Calculated properties

DD-RSH-CAM run on A-lanthana, point defect In_La (remark: the carriers may be the host's own; a charge may not be stable; a further charge may be stable) finished: max. stable charge state q = 2 e
r2SCAN+rVV10 run on one O2 molecule on free-standing monolayer h-BN with a triangular 16-atom hole (ten B and six N) whose 12 rim atoms are replaced by O, the relaxed defect's two sides differ, and one is called the upper, in its physisorption well on the upper side finished: O-O bond length in the molecule = 1.224 angstrom, maximal single-atom displacement in the host sheet = 0.03 angstrom, total m_spin = 2 μ_B
dielectric-dependent r2SCAN hybrid on r2SCAN geometries run on gallium(III) nitride in P6_3mc, #186, Na interstitial at the a+c mixed threading dislocation core, Burgers vector 1/3⟨11-23⟩, line along [0001], glide plane (1-100), lowest core structure found, one defect per 10.4 Å of line (remark: the same calculation in r2SCAN missed its lab check in Si; the core shifts or is rebuilt, so it depends on the defects' spacing; may not be converged with the cell's size) finished: Eb to the dislocation (q = +1, Eb > 0 attractive) = 3.29 eV
r²SCAN run on In-Zn-O in the amorphous phase (In:Zn at. ratio 5:1), O atom (bonded to 4 In; 2.62 Å from the defect) at interstitial H (charge -1; as H on metal; nearest metals In at 1.9 Å, In at 1.9 Å, In at 3.1 Å, In at 3.3 Å and Zn at 3.4 Å) (remark: such values missed their lab check; a learned potential made the glass; usually not the lowest form at this charge) finished: ¹⁷O C_Q = -2.01 MHz, η (EFG) = 0.67
rev-vdW-DF2 run on neighbouring Nb_W + O_Se defect pair in a free-standing 2H-WSe2 monolayer (remark: a carrier spreads over the cell; not checked against measurements) finished: E_bind for neutral pair from neutral constituents (positive means attraction) = 0.16 eV
LAK on r2SCAN geometries run on a-In–Ga–Zn–O with cation ratio In:Ga:Zn = 5:1:3, O atom (bonded to 2 In and 2 Zn; 2.97 Å from the defect) at an O vacancy (charge +2; the missing O was bonded to 1 In, 1 Ga and 1 Zn; nearest metals Ga at 1.8 Å, Zn at 2.1 Å, In at 2.4 Å, Zn at 3.3 Å and In at 3.4 Å) (remark: such values missed their lab check; a learned potential made the glass) finished: ¹⁷O C_Q = 3.52 MHz
HSE run on rutile (titania), point defect Hg_Ti, net spin 1 μB at charge +1 and 0 μB at charge 0 (remark: one charge is never the lowest (negative U); depends on the cell's size; the host also self-traps holes; such energies were too low in their lab check) finished: vertical valence-band-to-defect transition energy, initial charge +1 = 1.81 eV
transition-state theory with Eckart tunneling on PBE0-D3(BJ)//ωB97X-D3(BJ) run on the gas-phase protolysis W(OH)2F4 + H2O → W(OH)3F3 + HF (remark: the same calculation in ωB97M-V missed its lab check on rates) finished: log₁₀[k∞(100 °C)/(cm³ molec⁻¹ s⁻¹)] = -22.9, log₁₀[k∞(200 °C)/(cm³ molec⁻¹ s⁻¹)] = -21.3, log₁₀[k∞(300 °C)/(cm³ molec⁻¹ s⁻¹)] = -20.2, log₁₀[k∞(400 °C)/(cm³ molec⁻¹ s⁻¹)] = -19.4
binary-encounter-Bethe (BEB) theory on G0W0 levels//ωB97X-D3(BJ) run on gaseous In(NH2)3, name: triamidoindium (remark: not checked against measurements) finished: electron-impact ionisation rate coefficient for Maxwellian electrons at kT = 2 eV = 4.9e-16 m³/s, electron-impact ionisation rate coefficient for Maxwellian electrons at kT = 3 eV = 3.4e-15 m³/s, electron-impact ionisation rate coefficient for Maxwellian electrons at kT = 5 eV = 2e-14 m³/s, electron-impact ionisation rate coefficient for Maxwellian electrons at kT = 10 eV = 9.4e-14 m³/s
r²SCAN run on In-Ga-O in the amorphous phase (In:Ga at. ratio 1:1), In atom (neighbours O at 2.01, 2.07, 2.13, 2.15 and 2.30 Å; nearest metal Ga at 3.03 Å; 2.38 Å from the defect) at an O vacancy (charge +2; the missing O was bonded to 3 In and 1 Ga; nearest metals In at 2.4 Å, In at 2.5 Å, Ga at 2.7 Å, In at 2.7 Å and Ga at 3.2 Å) (remark: such values missed their lab check, which had only other elements; a learned potential made the glass; the structure isn't a minimum in HSE06) finished: C_Q (e²qQ/h) of ¹¹⁵In = -314 MHz, η (EFG) = 0.85
GGA-PBEsol run on Ni60Al15N25 as a non-crystalline solid, melt-quenched, begun with parallel moments (remark: some light atoms bonded to each other; a learned potential made the glass) finished: shortest Al–Al distance = 2.61 angstrom, shortest d(Al–N) = 1.81 angstrom, shortest d(Al–Ni) = 2.28 angstrom, shortest N–N distance = 1.31 angstrom, shortest d(N–Ni) = 1.75 angstrom, shortest Ni–Ni distance = 2.31 angstrom
r2SCAN+rVV10//rev-vdW-DF2 run on the reaction SiH2I2* → SiH2I* + I* on Si-terminated NiSi2(111) precovered with 15.6 Si per nm², 1.15 nm² cell (remark: the same calculation in rev-vdW-DF2 missed its lab check on clean surfaces' barriers) finished: intrinsic activation energy of the surface step, from the adsorbed reactant = 0.41 eV, TS energy vs. gas-phase reactant = -0.09 eV, change in transition-state energy from the clean surface, with both energies relative to the gas = 0.14 eV
transition-state theory on r2SCAN+rVV10 with PBEsol's prefactor run on individual Co adatom on Pt(111) at +3% (tensile) in-plane biaxial strain (remark: not checked against measurements; the slab's magnetism may be an artefact) finished: per-path rate constant for hopping in the lowest-barrier direction at 25 °C = 7.4e+08 s⁻¹, per-path rate constant for hopping in the lowest-barrier direction at 100 °C = 4.3e+09 s⁻¹, per-path rate constant for hopping in the lowest-barrier direction at 250 °C = 3.2e+10 s⁻¹, per-path rate constant for hopping in the lowest-barrier direction at 400 °C = 9.8e+10 s⁻¹
optB88-vdW//rev-vdW-DF2 run on the reaction CH3OH* → CH3* + OH* on Mo(321) precovered with 9.0 CO per nm², 1.11 nm² cell (remark: the same calculation in rev-vdW-DF2 missed its lab check on clean surfaces' barriers; the layer has a lower arrangement that the search missed; the search may have missed a lower arrangement of the layer; the barrier may be too low, as DFT didn't follow the whole path) finished: intrinsic activation energy of the surface step, from the adsorbed reactant = 1.51 eV, TS energy vs. gas-phase reactant = 0.28 eV
r2SCAN+rVV10 run on Si(100)-2×1 slab with the dangling bond of every dimer atom saturated by one H, reaction Si-H* + Ta(NtBu)(NEt2)3 → Si-Ta(NtBu)(NEt2)2* + HNEt2 (ligand exchange on a hydrogen-ended surface), 1.18 nm² cell finished: zero-point correction to the adsorption energy of the unreacted molecule = -0.01 eV, zero-point vibrational energy (ZPVE) correction to the energy of reaction, from separated reactants to separated products = 0.10 eV
HSE run on interstitial H near the interface of SiO2 on Si(001) (model 2), 1.2 Å into the Si from interface 1, bonded to 2 Si at charge +1, bonded to 1 O at charge -1 (remark: one site in one model; shallow levels aren't counted; the H stays a proton, with its electrons on the stack's own atoms) finished: stable charge state q for EF = EV (Si) = 1 e, defect charge state with the Fermi level at the Si conduction band edge = -1 e
LAK on r2SCAN geometries run on a-In–Ga–Zn–O with cation ratio In:Ga:Zn = 1:3:6, In atom (bonded to 6 O at 2.09 to 2.53 Å), defect-free, quenched sample 5 (remark: such values missed their lab check, which had only other elements; a learned potential made the glass) finished: C_Q (e²qQ/h) of ¹¹⁵In = 271 MHz
harmonic transition-state theory on rev-vdW-DF2 run on RhH(CO)4* + H* → Rh(CO)4* + H2* over Rh(111) at an H precoverage of 9.9 per nm², 1.01 nm² cell (remark: this method missed its lab check on clean surfaces' barriers; an adsorbed state may be short-lived; it may split as it lands; the path may rise further; only an estimate, as no saddle converged; may be too fast, as any rise to the separated fragments isn't counted) finished: lg(kf/s⁻¹) at 200 °C, site-normalised, unit coverages = 7.3, lg(kf/s⁻¹) at 300 °C, site-normalised, unit coverages = 8.5, lg(kf/s⁻¹) at 400 °C, site-normalised, unit coverages = 9.4
r²SCAN run on In-Ga-O in the amorphous phase (In:Ga at. ratio 3:1), O atom (bonded to 2 In and 2 Ga; 2.58 Å from the defect) at an O vacancy (charge 0; the missing O was bonded to 3 In and 1 Ga; nearest metals In at 1.8 Å, In at 2.0 Å, Ga at 2.1 Å, In at 2.7 Å and Ga at 3.7 Å) (remark: not checked against measurements; a learned potential made the glass; it may ionize in a larger cell; with the core hole its sign may differ) finished: initial-state O 1s core-level shift (CLS) from the mean O binding energy in the defect-free film = 0.50 eV, O 1s BE shift (initial state only, same atom, defective minus pristine) = 0.30 eV
r2SCAN + harmonic transition-state theory run on an O vacancy near the interface of Al-doped HfO2/SiO2 on Si(001), 0.8 Å into the amorphous SiO2 from interface 2, the first interface of SiO2 with HfO2, total charge 0, reaction: Si-Si + H2O → Si-OH + H-Si (remark: one path at one site in one model; an end point may not be fully relaxed; only H's modes are counted, with one too many at the saddle; no tunnelling; not checked against measurements) finished: ratio of forward rate constants for H and D, kf(H)/kf(D), at 125 °C = 2.5, ratio of forward rate constants for H and D, kf(H)/kf(D), at 400 °C = 1.6, KIE (kH/kD) of the reverse reaction at 125 °C = 1.3, KIE (kH/kD) of the reverse reaction at 400 °C = 1.1
r²SCAN run on a-In–Ga–Zn–O with cation ratio In:Ga:Zn = 2:3:1, Ga atom (bonded to 4 O; to 5 O without the defect; 3.42 Å from the defect) at an O vacancy (charge +2; the missing O was bonded to 1 In and 2 Ga; nearest metals Ga at 2.4 Å, In at 2.5 Å, Ga at 3.4 Å, In at 3.4 Å and Ga at 3.4 Å) (remark: such values missed their lab check; a learned potential made the glass; includes a lasting rearrangement of the glass; the sign means little, as η is near 1) finished: nuclear quadrupole coupling constant C_Q of ⁷¹Ga = -11.6 MHz, η (EFG) = 0.90
r2SCAN with HSE06 band edges run on rhombohedral yttrium oxyfluoride, point defect Fe_Y, in the growth that favours it most, with chemical potentials relative to the elements of -2.62 eV for Fe and -8.27 eV for Y (remark: an unsure finite-size correction; not checked against measurements) finished: formation energy at the VBM for charge state -3 = 17.07 eV
r2SCAN with HSE06 band edges run on α-tellurium dioxide in P4_12_12, #92, substitutional vanadium on the Te site, in the growth that favours it most, with chemical potentials relative to the elements of -4.89 eV for V and 0 eV for Te (remark: not checked against measurements) finished: formation energy at the VBM for charge state +1 = -0.96 eV, formation energy at the VBM for charge state 0 = 1.27 eV, formation energy at the VBM for charge state -1 = 3.93 eV, formation energy at the VBM for charge state -2 = 7.05 eV, formation energy at the VBM for charge state -3 = 10.24 eV, formation energy with the Fermi level at midgap = 1.12 eV
RPBE on r2SCAN geometries run on initially bare MgO(100) surface with O replaced by 2 F (0.7 per nm²), recoil ejection of MgF2 from the surface, kick along the outward normal to the group MgF2 as a whole with ligands that it shared with its neighbours, which has 4 Mg-O and 5 F-Mg bonds to the surface and whose Mg lies 1.41 Å below the highest atom, 1.41 nm² cell at 0 K (remark: not checked against measurements) finished: frozen-geometry removal energy E_rem of neutral MgF2 = 11.60 eV
r²SCAN run on Al3Ni2 in P-3m1, #164, O at a vacancy of Ni near Ni on Al's site, replacing one 2d Al atom (remark: another form has nearly the same energy) finished: defect relaxation volume (180-site supercell) = -2.3 Å3, distance from the point-defect atom to the closest aluminum atom = 1.76 angstrom, QTAIM charge of the O defect atom = -1.83 e
HSE06-D3(BJ)//r2SCAN+rVV10 with a ωB97M-V cluster correction run on amorphous SiO2 surface bearing 1.4 free OH groups per square nanometer, etch step (*O)SiF3 + HF(g) → *OH + SiF4(g) (HF breaking the last Si-O back bond, with a neighbouring group of the surface as the proton's relay; once the site has reacted with 2 HF), at the Si that starts bonded to F at 1.56, F at 1.57, F at 1.58 and O at 1.59 Å, whose 1.59 Å bond breaks, 1.45 nm² cell (remark: r2SCAN+rVV10 missed its lab check on barriers; a higher saddle may lie on the way; one patch of a glass that a learned potential made; one site of one small amorphous model; the saddle covers only a later part of the step; the saddle covers only part of the step; the surface is metastable, as it has a lower form) finished: reverse activation barrier with respect to the adsorbed final state = 1.89 eV
ωB97X-D3(BJ) run on gaseous Te(NEt2)(OH), name: (diethylamido)(hydroxo)tellurium finished: zero point energy (ZPE) = 4.183 eV
r2SCAN+rVV10 run on Ni(100) at zero adsorbate coverage, etch step Cl2(g) → 2 Cl (each on 4 Ni) (Cl2 breaking its Cl-Cl bond), 0.96 nm² cell (remark: not checked against measurements; no saddle was found) finished: ETS − EIS = 0.00 eV
r²SCAN run on amorphous InGaZnO4, O atom (neighbours Ga at 1.77 Å (which has 4 O), Ga at 1.82 Å (4 O); 3.6 Å from the defect) at an O vacancy with one H 2.1 Å away (charge -1; as H on metal; the missing O was bonded to 1 Ga and 2 Zn; the metals nearest to the vacant site are Zn at 1.4 Å, Ga at 1.6 Å, Zn at 2.8 Å, Zn at 3.4 Å and Zn at 3.6 Å) (remark: not checked against measurements; a learned potential made the glass; metals trap two of the electrons, and in HSE06 such forms are almost never as stable as charge +1; without the cell's charged background, about 0.2 eV higher per unit of positive charge; with the core hole its sign may differ) finished: initial-state O 1s core-level shift (CLS) from the mean O binding energy in the defect-free film = -0.49 eV, O 1s BE shift (initial state only, same atom, defective minus pristine) = -0.74 eV
rev-vdW-DF2 run on bare θ-TaN(0001), Ta termination, ordered monolayer of the thiol C10H5F17S (R-SH → RS* + ½ H2, R = 1H,1H,2H,2H-perfluorodecyl), 3.84 molecules per nm², 2 per cell (remark: this kind of calculation missed its lab check) finished: z_max(molecules) − z_max(uncoated surface), excluding H atoms = 14.6 angstrom
TASK on r2SCAN geometries run on anatase TiO2 (I41/amd) with Si on 6.25% of the Ti sites (1.8×10²¹ cm⁻³), periodic array of neutral dopants, at the undoped r2SCAN lattice, no spin-orbit coupling (remark: not checked against measurements) finished: calculated band gap Eg of the undoped host = 2.994 eV
PBEsol on r2SCAN geometries run on hafnium diboride in P6/mmm, #191, interstitial W (W_i) diffusion (remark: not checked against measurements; a lower path may be missing) finished: migration barrier within the (001) plane = 2.21 eV, upper bound on the 3D migration barrier = 2.61 eV, interstitial migration energy Em along a path that never takes a substitutional site = 1.85 eV